Ni$_2$PdCo$_3$ (P3m1)
functional: GGA-PBEsol
calculated E$_g$: 0.0 eV

Cu$_5$Rh (P4/mmm), (110) facet, d$_{slab}$ = 11.0 Å
functional: HSE06
calculated E$_g$: 0.0 eV

RhAg$_2$Br$_6$ (P$\bar{3}$1m), nanosheet, 2-layer
functional: GGA-PBEsol
calculated E$_g$: 0.0 eV

PtB (P$\bar{3}$m1)
functional: MGGAC
calculated E$_g$: 0.0 eV

Sn$_2$Pb$_3$Se$_5$, slab model of the (010) surface, roughly 9 Å in thickness, a {100} face of the cubic parent, outermost tin substituted with germanium
functional: LDA
calculated E$_g$: 0.4 eV

CuNaCsP (P2$_1$/m)
functional: GW (G0W0 from HSE06)
calculated E$_g$: 1.5 eV

In2GaP2As (Cm), (010) surface, 6.1 Å film
functional: HSE06
calculated E$_g$: 1.1 eV

PtSn$_2$S$_5$Se (Cm)
functional: vdW-DF-C09
calculated E$_g$: 1.1 eV